* ZrPdIn2 in P4/mmm, No. 123, (110)-oriented surface, thickness t = 4.5 Å: DFT (r2SCAN) work function 4.21 eV
* Zr2NiZn3, slab model of the (10-10) surface, slab thickness of about 9 Å, surface indexed in the ordered cell: BEEF-vdW (remark: doubtful) work function 3.86 eV
* CoCu5Sn6 in R-3, (11-20) surface, 7.0 Å film: BEEF-vdW work function 4.38 eV
* RuIr3 in R-3m, No. 166, (10-10)-oriented surface, thickness t = 7.8 Å: BLYP work function 4.56 eV
* Pd2B in Pnnm, No. 58, (110)-oriented surface, thickness t = 13.8 Å: hybrid DFT (HSE06) work function 4.28 eV
* MgPd2 in Pnma, No. 62, (010)-oriented surface, thickness t = 8.2 Å: hybrid DFT (HSE06) work function 4.09 eV
* La2Ni2Ga in Cmmm, No. 65, (100)-oriented surface, thickness t = 7.9 Å: rMS-RPBEl work function 2.65 eV
* RuCo2Ni2Al5 in P4mm, No. 99, (110)-oriented surface, thickness t = 6.2 Å: DFT-PBEsol work function 4.89 eV
* hexagonal TbH3O3 in P63/m, (0001) surface, 3.5 Å film: DFT (r2SCAN) (remark: doubtful: the run may have ended in a false, metastable or unconverged electronic or spin state) work function 1.98 eV
* ZrV2SnSe8 in C2, No. 5, 2D form, 2L: DFT (LDA) work function 5.64 eV
* CaScSb in I4/mmm, No. 139, (100)-oriented surface, thickness t = 8.9 Å: mBEEF work function 3.39 eV
* Mn2Co4Ga2C, slab model of the (101) surface, ~8 Å thick, indexed on the ordered crystal's axes, outermost Co replaced by Fe: DFT (r2SCAN) (remark: doubtful) work function 4.50 eV
* Mn2ZrGe2, (100) film, about 8 Å thick (on the ordered crystal's own axes), with Fe for the outermost Mn: DFT-PBEsol work function 4.34 eV
* Sn3AsTe2 in I4/mmm, (110) surface, 12.1 Å film: DFT (LDA) work function 4.63 eV
* Ag2TeI6, Sb_Te center in a sheet, sublattice concentration 1/4: DFT (r2SCAN) work function 6.11 eV
* Ta2WMo3N4 in P4mm, No. 99, (110)-oriented surface, thickness t = 6.4 Å: BEEF-vdW work function 3.91 eV
* Rh2Pt in Pnma, No. 62, (100)-oriented surface, thickness t = 8.1 Å: AM05 work function 4.52 eV
* V3Mo in Fm-3m, No. 225, (110)-oriented surface, thickness t = 4.2 Å: HISS work function 4.62 eV
* La5SnTe4 in I4/m, No. 87, (100)-oriented surface, thickness t = 10.2 Å: DFT-PBEsol work function 2.96 eV
* Ti3MoRh2 in P-3m1, No. 164, (10-10)-oriented surface, thickness t = 11.3 Å: GAM work function 3.48 eV
* Ba2Sr2P2O in I4/mmm, (100) surface, 12.1 Å film: DFT (LDA) work function 2.67 eV
* ZrNb2Mo in P4/mmm, No. 123, (110)-oriented surface, thickness t = 6.8 Å: DFT-PBEsol work function 4.47 eV
* aluminium trichloride, Zn_Al center in a sheet, sublattice concentration 1/8: mBEEF work function 8.38 eV
* body-centered tetragonal elemental tin in I4/mmm, No. 139, (101)-oriented surface, thickness t = 10.3 Å: hybrid DFT (HSE06) work function 4.26 eV [lab value: Sn (phase not stated): work function = 4.42 eV (polycrystal, less well substantiated, contact potential difference)]